{"formula": "F7 Rh1 Zn1", "sg": "Imma", "xc": "r2SCAN", "nearest neighbours (Rh–F) [Å]": 1.81, "nearest neighbours (Zn–F) [Å]": 1.89}
{"formula": "Al4 In1 Te7", "sg": "Pmn21", "xc": "r²SCAN+rVV10", "mean Bader basin volume (In) [Å³]": 33.3, "mean Bader basin volume (Al) [Å³]": 8.5, "mean Bader basin volume (Te) [Å³]": 48.0}
{"formula": "Br6 K1 Np1 Pu1", "sg": "P-31c", "xc": "r²SCAN+U", "magnetisation [T]": 0.33}
{"formula": "Au4 Ba2 Sn1 Zn3", "sg": "P-4m2", "xc": "r2SCAN", "unscreened plasma energy of free electrons [eV]": 3.78, "least unscreened plasma energy over polarisations [eV]": 2.63, "lowest plasmon [eV]": 9.50, "plasmonic quality −ε1/ε2 at 633 nm": 0.56, "sunlight absorbed by an opaque piece [%]": 33, "daylight through a 10 nm film [%]": 25}
{"formula": "Br1 Cl2 H1 K4", "sg": "P2/m", "xc": "r²SCAN+rVV10", "electron mass (along b) [m_e]": 0.68, "electron mass (at 7° from the normal to the ab plane) [m_e]": 1.0, "electron mass (at 7° from a) [m_e]": 1.6}
{"formula": "C16H14", "sg": "P21", "xc": "r²SCAN+rVV10", "electron density of states mass [m_e]": 5.6, "effective density of conduction states at 300 K [per cm³]": 3.3e+20, "distance to the next conduction band [eV]": 0.00, "hole mass [m_e]": 4.8, "hole density of states mass [m_e]": 7.9, "effective density of valence states at 300 K [per cm³]": 5.6e+20}
{"formula": "C13H14FNO6", "sg": "P-1", "xc": "r²SCAN+rVV10", "electrons per atom (filled shells, C 2p)": 2.7, "band centre from the valence band top (filled shells, C 2p) [eV]": -4.54, "electrons per atom (filled shells, H 1s)": 0.7, "band centre from the valence band top (filled shells, H 1s) [eV]": -4.62, "electrons per atom (filled shells, O 2p)": 4.4, "band centre from the valence band top (filled shells, O 2p) [eV]": -3.49}
{"formula": "Ga4 Ni1 Ru2 Y1", "sg": "R-3m", "xc": "r2SCAN", "unscreened plasma energy of free electrons [eV]": 4.02, "least unscreened plasma energy over polarisations [eV]": 2.54, "lowest plasmon [eV]": 17.39, "plasmonic quality −ε1/ε2 at 633 nm": 0.17, "sunlight absorbed by an opaque piece [%]": 42, "daylight through a 10 nm film [%]": 27}
{"formula": "Ba1 Bi2 Na2 Rb2", "sg": "R-3m", "xc": "r²SCAN+rVV10", "calculated band gap [eV]": 0.60}
{"formula": "Au1 Ge1 La1 Mg2", "sg": "I4mm", "xc": "r2SCAN", "quadrupole coupling size (Mg) [MHz]": 4.67, "highest NQR line (Mg) [MHz]": 1.37, "field gradient Vzz (Ge) [×10²¹ V/m²]": 6.09, "field gradient's asymmetry (Ge)": 0.00, "quadrupole coupling size (Ge) [MHz]": 28.9, "highest NQR line (Ge) [MHz]": 4.81}
{"formula": "La3 Ni2 Pd2 Si4", "sg": "Immm", "xc": "r2SCAN", "colour CIELAB (L*)": 71, "colour CIELAB (a*)": 2, "colour CIELAB (b*)": 2, "colour CIELAB (C*)": 3}
{"formula": "Al3 Nb1 Ti6", "sg": "P21/m", "xc": "r2SCAN", "magnetic moment [μB per atom]": 0.00}